DFT results

Within MS0, Ba substituting for Nb in Ca2Nb2O7 (Fd-3m) (1 in 8) is found to have a M_tot per cell of 3 Bohr magnetons and a maximum local spin moment of 0.477 Bohr magnetons.

Al(Hf) in HfS3 (P21/m, No. 11) (1 in every 8 substituted) was studied in r2SCAN+rVV10, where its M_tot per cell equals 1 Bohr magnetons and its maximum local spin moment equals 0.145 Bohr magnetons.

Ge(In) in ordered CuIn0.5Al0.5Te2 (I-4, No. 82) (1 in every 5 substituted) was studied in TM (remark: doubtful: the k-mesh, or the interpolation on it, may be too coarse), where its M_tot per cell equals 0.248 Bohr magnetons and its maximum local spin moment equals 0.025 Bohr magnetons.

V(O)^{×} in CoTlB2O6 (R-3, No. 148) (30 atoms/cell) was studied in r2SCAN+rVV10, where its M_tot per cell equals 10 Bohr magnetons and its maximum local spin moment equals 2.891 Bohr magnetons.

Cu(Zn) (site 2 of 2) in Ta2Zn3O8 (C2/c, No. 15) (1 in every 6 substituted) was studied in r2SCAN+D3(BJ)-ATM, where its M_tot per cell equals 1 Bohr magnetons and its maximum local spin moment equals 0.690 Bohr magnetons.

Cl substituting for O (next to 1 H and 1 Se) in KHSeO3 (P-1) (1 in 12) was studied in DFT (LDA), where its M_tot per cell equals 1 Bohr magnetons and its maximum local spin moment equals 0.117 Bohr magnetons.

Within TPSSh, Ge(O) (site 3 of 3) in Nb2BaO6 (Pbam, No. 55) (x_Ge = 8.33%) (remark: doubtful) is found to have a M_tot per cell of 0.333 Bohr magnetons and a maximum local spin moment of 0.131 Bohr magnetons.

Within r2SCAN+rVV10, a neutral Mn interstitial in Mn2SnS6 (C2/m) (27-atom cell) (remark: doubtful: the moment doesn't fit the electron count, so bands are partly filled on this k-mesh) is found to have a M_tot per cell of 23.97 Bohr magnetons and a maximum local spin moment of 4.251 Bohr magnetons.

Within HISS, Ni5LiCs4S8 (Cm, No. 8) (pair in the far arrangement) (remark: doubtful) is found to have a M_tot per cell of 2 Bohr magnetons.

Bi(S) (site 1 of 2) in CdCu2SiS3Te (Cm, No. 8) (1 in every 12 substituted) was studied in MVS, where its M_tot per cell equals 1 Bohr magnetons and its maximum local spin moment equals 0.324 Bohr magnetons.

N(i)^{×} in Cu2Sr5O8 (I4/mmm, No. 139) (45 atoms/cell) was studied in PBEsol+SOC (remark: doubtful: the moment doesn't fit the electron count, so bands are partly filled on this k-mesh), where its M_tot per cell equals 0.784 Bohr magnetons, its maximum local spin moment equals 0.313 Bohr magnetons and its maximum absolute local orbital moment equals 0.014 Bohr magnetons.

Within AK13, Rh(i)^{×} in RhHgF6 (R-3, No. 148) (32 atoms/cell) is found to have a M_tot per cell of 0.999 Bohr magnetons and a maximum local spin moment of 0.245 Bohr magnetons.

A neutral Sb vacancy in Rb2CaMgSb2 (P-4m2) (24-atom cell) was studied in r2SCAN+D3(BJ)-ATM (remark: doubtful), where its M_tot per cell equals 0.333 Bohr magnetons and its maximum local spin moment equals 0.048 Bohr magnetons.

Within DFT (PBEsol), Si(O) (next to 2 Mg and 2 Ti) in pseudobrookite-type Ti2MgO5 (1 in every 30 substituted) is found to have a M_tot per cell of 2 Bohr magnetons and a maximum local spin moment of 0.709 Bohr magnetons.

V(P)^{×} (4-fold site) in CaP4 (P21/c, No. 14) (30 atoms/cell) was studied in DFT (LDA), where its M_tot per cell equals 0.954 Bohr magnetons and its maximum local spin moment equals 0.418 Bohr magnetons.

Pd substituting for Si in orthorhombic MgSiN2 (Pna21) (1 in 8) was studied in DFT (r2SCAN), where its M_tot per cell equals 1.999 Bohr magnetons and its maximum local spin moment equals 0.812 Bohr magnetons.

V(Sb)^{×} in double perovskite NaCs2SbCl6 (40 atoms/cell) was studied in DFT (LDA) (remark: doubtful), where its M_tot per cell equals 0.000 Bohr magnetons and its maximum local spin moment equals 0.000 Bohr magnetons.

Within DFT (PBEsol), Nb(Si) in Si (1 in every 32 substituted) is found to have a M_tot per cell of 0.993 Bohr magnetons and a maximum local spin moment of 0.562 Bohr magnetons.

Within DFT (r2SCAN), Ga(Zn) in TiZnF6 (R-3, No. 148) (1 in every 4 substituted) is found to have a M_tot per cell of 1 Bohr magnetons and a maximum local spin moment of 0.266 Bohr magnetons.

Ir(Ga) in β-GaSe (P63/mmc, No. 194) (1 in every 16 substituted) was studied in BEEF-vdW (remark: doubtful), where its M_tot per cell equals 0.223 Bohr magnetons and its maximum local spin moment equals 0.133 Bohr magnetons.

F substituting for O (site 2 of 5) in SiO2 (Cmc21) (1 in 16) was studied in vdW-DF-C09, where its M_tot per cell equals 1 Bohr magnetons and its maximum local spin moment equals 0.282 Bohr magnetons.

Al(i)^{×} in Al3Ga4As7 (Imm2, No. 44) (28 atoms/cell) was studied in DFT (r2SCAN) (remark: doubtful), where its M_tot per cell equals 0.392 Bohr magnetons and its maximum local spin moment equals 0.054 Bohr magnetons.

Within DFT (PBEsol), Pt(Ta) in TaLaBa2O6 (R-3, No. 148) (1 in every 4 substituted) is found to have a M_tot per cell of 1 Bohr magnetons and a maximum local spin moment of 0.372 Bohr magnetons.

Within DFT (r2SCAN), V(Zn)^{×} (site 3 of 4) in ordered Mg0.125Zn0.875O (C2, No. 5) (32 atoms/cell) is found to have a M_tot per cell of 2 Bohr magnetons and a maximum local spin moment of 0.346 Bohr magnetons.

N(O) in NbFrOBr4 (C2, No. 5) (1 in every 5 substituted) was studied in DFT (PBEsol), where its M_tot per cell equals 1 Bohr magnetons and its maximum local spin moment equals 0.347 Bohr magnetons.

Cd(Sn)^{×} in WSn3Cd3O12 (R3, No. 146) (38 atoms/cell) was studied in DFT (PBEsol), where its M_tot per cell equals 0.006 Bohr magnetons and its maximum local spin moment equals 0.099 Bohr magnetons.

Within DFT (PBEsol), As(Zn)^{×} in ZnFrAs (P63/mmc, No. 194) (24 atoms/cell) (remark: doubtful) is found to have a M_tot per cell of 0.333 Bohr magnetons and a maximum local spin moment of 0.048 Bohr magnetons.

Within DFT (r2SCAN), a neutral Ti vacancy in SrCaTi2O6 (I-42m) (40-atom cell) is found to have a M_tot per cell of 4 Bohr magnetons and a maximum local spin moment of 0.408 Bohr magnetons.

N substituting for O (3-fold site) in LuBiO4 (C2/c) (1 in 16) was studied in LAK, where its M_tot per cell equals 1 Bohr magnetons and its maximum local spin moment equals 0.635 Bohr magnetons.

Si(Al) in AlB2N3 (P63mc, No. 186) (x_Si = 25%) was studied in DFT (PBEsol) (remark: doubtful: the moment doesn't fit the electron count, so bands are partly filled on this k-mesh), where its M_tot per cell equals 0.736 Bohr magnetons and its maximum local spin moment equals 0.102 Bohr magnetons.

O(P) (site 2 of 2) in AuSr8P5 (I-4, No. 82) (1 in every 10 substituted) was studied in DFT (PBEsol) (remark: doubtful: the moment doesn't fit the electron count, so bands are partly filled on this k-mesh), where its M_tot per cell equals 0.835 Bohr magnetons and its maximum local spin moment equals 0.091 Bohr magnetons.

Within DFT (r2SCAN), O(i)^{×} in NbCrSr2O6 (C2/m, No. 12) (30 atoms/cell) (remark: not the ground state) is found to have a M_tot per cell of 9 Bohr magnetons and a maximum local spin moment of 2.471 Bohr magnetons.